compound; symmetry; theory; result
Al1 Ga1 Se2 Te1 (100); Cc; r2SCAN+rVV10; surface energy per unit area 0.48 J m⁻²
Co3 Cu5; R-3m; DFT-PBEsol; K0 192 GPa
Mn6UO12; P-1; DFT (r2SCAN); K0 118 GPa
Fe1 Ga4 Na1 O8; P2/m; r2SCAN+U; "rigidity modulus 73 GPa; Young's modulus E 193 GPa"